First-principles data

otherwise hydrogen-covered GaN (0001) face with a single Sc atom incorporated at the closest equivalent outermost-layer site not directly bonded to the reaction center, reaction NH3(g) + CH3* → NH2* + CH4(g) (exchange with a surface group; the molecule's H atom bonds to the surface group's C atom, and the rest of the molecule stays on the surface) at a surface Ga atom, H on three top atoms in four, a neighbouring Ga bears H, 1.05 nm² cell by transition-state theory on ωB97M-V//r2SCAN+rVV10 (remark: not checked against measurements; the barrier may be largely the molecule's release from another site; the surface rearranged as it relaxed) -> log10 of the rate of crossing the barrier in s⁻¹ (from the gas at 1 Torr, per free site, 700 °C) -1.1, log10 of the rate of crossing the barrier in s⁻¹ (from the gas at 1 Torr, per free site, 900 °C) -0.6, log10 of the rate of crossing the barrier in s⁻¹ (from the gas at 1 Torr, per free site, 1100 °C) -0.1, log10 of the rate constant of crossing the barrier in s⁻¹ (from the adsorbed state, 700 °C) 4.6, log10 of the rate constant of crossing the barrier in s⁻¹ (from the adsorbed state, 900 °C) 6.1, log10 of the rate constant of crossing the barrier in s⁻¹ (from the adsorbed state, 1100 °C) 7.1
Ge(111) surface with each topmost Ge atom bonded to one H atom, etch step (*Ge)3GeH + HBr(g) → (*Ge)3GeBr + H2(g) (HBr replacing H), 1.25 nm² cell by transition-state theory on HSE06-D3(BJ)//r2SCAN+rVV10 with a ωB97M-V cluster correction (remark: r2SCAN+rVV10 missed its lab check on barriers) -> log10 of the rate of crossing the barrier in s⁻¹ (from the gas at 1 Torr, per free site, 25 °C) -14.2, log10 of the rate of crossing the barrier in s⁻¹ (from the gas at 1 Torr, per free site, 250 °C) -6.5, log10 of the rate of crossing the barrier in s⁻¹ (from the gas at 1 Torr, per free site, 600 °C) -2.3, log10 of the rate constant of crossing the barrier in s⁻¹ (from the adsorbed state, 25 °C) -6.7
NH$_2$/NH-terminated β-Si$_3$N$_4$(0001) (6.0 NH$_2$/nm², 6.0 NH/nm²), etch step (*N)2(*NH)SiF + HF(g) → (*N)2SiF2···*NH2 (HF adding across the Si-N back bond (to *NH); biaxially strained by +2%), 1.56 nm² cell by transition-state theory on rev-vdW-DF2//r2SCAN+rVV10 (remark: r2SCAN+rVV10 missed its lab check on barriers) -> log10 of the rate of crossing the barrier in s⁻¹ (from the gas at 1 Torr, per free site, 25 °C) -7.8, log10 of the rate of crossing the barrier in s⁻¹ (from the gas at 1 Torr, per free site, 250 °C) -3.5, log10 of the rate of crossing the barrier in s⁻¹ (from the gas at 1 Torr, per free site, 600 °C) -1.2, log10 of the rate constant of crossing the barrier in s⁻¹ (from the adsorbed state, 25 °C) -5.6, log10 of the rate constant of crossing the barrier in s⁻¹ (from the adsorbed state, 250 °C) 1.7, log10 of the rate constant of crossing the barrier in s⁻¹ (from the adsorbed state, 600 °C) 5.5
HfF$_4$ (100) surface, ligand transfer F* + SiHCl(CH3)2 → Cl* + SiHF(CH3)2, which hands Cl to a top Hf atom (originally bonded to 6 F), 1.52 nm² cell by transition-state theory on HSE06-D3(BJ)//r2SCAN+rVV10 (remark: r2SCAN+rVV10 missed its lab check on barriers) -> log10 of the rate of crossing the barrier in s⁻¹ (from the gas at 1 Torr, per free site, 150 °C) 0.3, log10 of the rate of crossing the barrier in s⁻¹ (from the gas at 1 Torr, per free site, 250 °C) 0.2, log10 of the rate of crossing the barrier in s⁻¹ (from the gas at 1 Torr, per free site, 350 °C) 0.2, log10 of the rate constant of crossing the barrier in s⁻¹ (from the adsorbed state, 150 °C) 2.2, log10 of the rate constant of crossing the barrier in s⁻¹ (from the adsorbed state, 250 °C) 4.1, log10 of the rate constant of crossing the barrier in s⁻¹ (from the adsorbed state, 350 °C) 5.4
H-terminated Si(001)-(2×1) except at the reaction site, reaction Ge2H6(g) → Ge2H5* + H* (dissociative adsorption) at neighbouring atoms of two dimers in one row (bare Si and bare Si), 2.36 nm² cell by transition-state theory on rev-vdW-DF2//r2SCAN+rVV10 (remark: r2SCAN+rVV10 missed its lab check on barriers; the saddle may be that of another motion) -> log10 of the rate of crossing the barrier in s⁻¹ (from the gas at 1 Torr, per free site, 600 °C) 4.4, log10 of the rate of crossing the barrier in s⁻¹ (from the gas at 1 Torr, per free site, 800 °C) 3.9, log10 of the rate of crossing the barrier in s⁻¹ (from the gas at 1 Torr, per free site, 1000 °C) 3.6
low-cristobalite SiO$_2$(101) surface with 4.9 F per 100 Å², etch step (*O)3SiF + HCl(g) → (*O)2SiClF + *OH (HCl breaking the Si-O back bond), 1.63 nm² cell by transition-state theory on r2SCAN+rVV10 (remark: this method missed its lab check on barriers) -> log10 of the rate of crossing the barrier in s⁻¹ (from the gas at 1 Torr, per free site, 25 °C) -19.4, log10 of the rate of crossing the barrier in s⁻¹ (from the gas at 1 Torr, per free site, 250 °C) -10.1, log10 of the rate of crossing the barrier in s⁻¹ (from the gas at 1 Torr, per free site, 600 °C) -5.1, log10 of the rate constant of crossing the barrier in s⁻¹ (from the adsorbed state, 25 °C) -14.4, log10 of the rate constant of crossing the barrier in s⁻¹ (from the adsorbed state, 250 °C) -3.9
clean Si(001)-(2×1), reaction SiH3CH3(g) → SiH2CH3* + H* (dissociative adsorption; SiH2CH3 goes to the Si atom and H to the Ga atom) at the two atoms of one dimer (bare Si and bare Ga), 2.36 nm² cell by transition-state theory on rev-vdW-DF2//r2SCAN+rVV10 (remark: r2SCAN+rVV10 missed its lab check on barriers; a lower path may exist) -> log10 of the rate of crossing the barrier in s⁻¹ (from the gas at 1 Torr, per free site, 400 °C) 0.2, log10 of the rate of crossing the barrier in s⁻¹ (from the gas at 1 Torr, per free site, 600 °C) 0.8, log10 of the rate of crossing the barrier in s⁻¹ (from the gas at 1 Torr, per free site, 800 °C) 1.2, log10 of the rate of crossing the barrier in s⁻¹ (from the gas at 1 Torr, per free site, 1000 °C) 1.5, log10 of the rate constant of crossing the barrier in s⁻¹ (from the adsorbed state, 400 °C) 7.4, log10 of the rate constant of crossing the barrier in s⁻¹ (from the adsorbed state, 600 °C) 8.6
clean (0001)-oriented α-Al$_2$O$_3$ slab, ligand transfer O* + COCl2 → O-COCl* + Cl*, which hands Cl to a top Al atom (originally bonded to 3 O), 1.37 nm² cell by transition-state theory on ωB97M-V//r2SCAN+rVV10 (remark: not checked against measurements; the barrier may be largely the molecule's release from another site) -> log10 of the rate of crossing the barrier in s⁻¹ (from the gas at 1 Torr, per free site, 150 °C) 1.2, log10 of the rate of crossing the barrier in s⁻¹ (from the gas at 1 Torr, per free site, 250 °C) 1.2, log10 of the rate of crossing the barrier in s⁻¹ (from the gas at 1 Torr, per free site, 350 °C) 1.2, log10 of the rate constant of crossing the barrier in s⁻¹ (from the adsorbed state, 150 °C) 2.0, log10 of the rate constant of crossing the barrier in s⁻¹ (from the adsorbed state, 250 °C) 4.0, log10 of the rate constant of crossing the barrier in s⁻¹ (from the adsorbed state, 350 °C) 5.4
Si$_{0.5}$Ge$_{0.5}$(100) fully covered by OH–Si–Ge–H dimers, with the adsorbates on alternating sides of the row, etch step (*Ge)2(*GeH)Si(OH) + HCl(g) → (*Ge)2(*GeH)SiCl + H2O(g) (HCl replacing OH), at the Si that starts bonded to O at 1.66, Ge at 2.39, Ge at 2.39 and Ge at 2.46 Å, whose 1.66 Å bond breaks, 1.22 nm² cell by transition-state theory on RPBE//r2SCAN+rVV10 (remark: r2SCAN+rVV10 missed its lab check on barriers; one random arrangement of the alloy) -> log10 of the rate of crossing the barrier in s⁻¹ (from the gas at 1 Torr, per free site, 25 °C) -13.4, log10 of the rate of crossing the barrier in s⁻¹ (from the gas at 1 Torr, per free site, 250 °C) -6.6, log10 of the rate of crossing the barrier in s⁻¹ (from the gas at 1 Torr, per free site, 600 °C) -3.0
hydrogen-covered silicon (001)-2×1 surface with a single subsurface carbon atom immediately under the reacting site, reaction SiH4(g) + H* → SiH3* + H2(g) (exchange with a surface group; the molecule's Si atom gives one of its own H atoms to the leaving group, and takes the surface's) at a surface Si atom, 2.36 nm² cell by transition-state theory on r2SCAN+rVV10 (remark: not checked against measurements) -> log10 of the rate of crossing the barrier in s⁻¹ (from the gas at 1 Torr, per free site, 400 °C) -11.2, log10 of the rate of crossing the barrier in s⁻¹ (from the gas at 1 Torr, per free site, 600 °C) -7.4, log10 of the rate of crossing the barrier in s⁻¹ (from the gas at 1 Torr, per free site, 800 °C) -4.9, log10 of the rate of crossing the barrier in s⁻¹ (from the gas at 1 Torr, per free site, 1000 °C) -3.2
α-AlF3(01-12) with one added AlF3 unit, ligand transfer F* + SiBr4 → Br* + SiFBr3, which hands Br to the added Al atom (originally bonded to 5 F), 1.92 nm² cell by transition-state theory on RPBE//r2SCAN+rVV10 (remark: r2SCAN+rVV10 missed its lab check on barriers; a higher saddle may lie on the way; a lower path may exist; the barrier may be largely the molecule's release from another site) -> log10 of the rate of crossing the barrier in s⁻¹ (from the gas at 1 Torr, per free site, 150 °C) -15.7, log10 of the rate of crossing the barrier in s⁻¹ (from the gas at 1 Torr, per free site, 250 °C) -12.5, log10 of the rate of crossing the barrier in s⁻¹ (from the gas at 1 Torr, per free site, 350 °C) -10.3
otherwise H-covered AlN(0001), reaction GaCH3(g) + NH2* → NH(GaH(CH3))* (insertion in a surface bond) at a surface Al atom, H on three top atoms in four, a neighbouring Al bears H, 1.00 nm² cell by transition-state theory on RPBE//r2SCAN+rVV10 (remark: not checked against measurements; a higher saddle may lie on the way; the surface rearranged as it relaxed) -> log10 of the rate of crossing the barrier in s⁻¹ (from the gas at 1 Torr, per free site, 1100 °C) -0.6, log10 of the rate of crossing the barrier in s⁻¹ (from the gas at 1 Torr, per free site, 1350 °C) 0.0, log10 of the rate of crossing the barrier in s⁻¹ (from the gas at 1 Torr, per free site, 1600 °C) 0.3